DFT (r2SCAN) gives La2NiSn (Pnma, no. 62) a CIE 1976 lightness of 76, an a* of 0.00, a CIELAB b* of 3 and a C* (CIELAB color) of 3.
DFT (r2SCAN) gives SrNiAsH (P4/nmm) a CIE 1976 lightness of 60, an a* of 1, a CIELAB b* of 5 and a C* (CIELAB color) of 5.
DFT (r2SCAN) gives LaPdZn2In (Imm2, no. 44) a CIE 1976 lightness of 79, an a* of -5, a CIELAB b* of 7 and a C* (CIELAB color) of 8.
DFT (r2SCAN) gives CaPd2Sn (Pmmn, no. 59) a CIE 1976 lightness of 78, an a* of 5, a CIELAB b* of 12 and a C* (CIELAB color) of 13.
DFT (r2SCAN) gives Y2Pt6Ge (C2/m, no. 12) a CIE 1976 lightness of 79, an a* of 1, a CIELAB b* of 1 and a C* (CIELAB color) of 2.
DFT (r2SCAN) predicts that Y2NiAl6Si4 (R-3m) has a CIE 1976 lightness of 75, an a* of 4, a CIELAB b* of 3 and a C* (CIELAB color) of 6.
DFT (r2SCAN) predicts that Y3Ir2Sn3 (Cmcm, no. 63) has a CIE 1976 lightness of 71, an a* of -1, a CIELAB b* of -4 and a C* (CIELAB color) of 4.
DFT (r2SCAN) predicts that Hf3NbRu4 (Pmmm, no. 47) has a CIE 1976 lightness of 77, an a* of 0.00, a CIELAB b* of 0.00 and a C* (CIELAB color) of 0.00.